We ran r2SCAN + T-matrix and Boltzmann transport on a substitutional fluorine impurity at the carbon site in 4H-CSi (4H polytype, hexagonal (h) C site, neutral, 1 unpaired electron, F relaxed off the site, 1e20 defects/cm³, 300 K, relaxation-time approximation) (remark: this method missed its lab check; leaves out scattering by the defect's spin or reorientation; may not be converged in the phonon mesh; rough, as a distortion around the defect is nearly unstable) and found that its phonon frequency (below which 50% of the heat is carried) is 2.4 THz and its phonon mean free path (below which 50% of the heat is carried) is 1900 nm. We ran rev-vdW-DF2 on Cu-substituted Rh(110) (one host atom replaced in the top layer) (remark: this method missed its lab check on pure metals) and found that its substitution energy (Cu taken from solid Cu, Rh returned to solid Rh) is -0.31 eV and its segregation energy (from the like site 5.2 Å deep, negative if this site is favored) is -0.61 eV.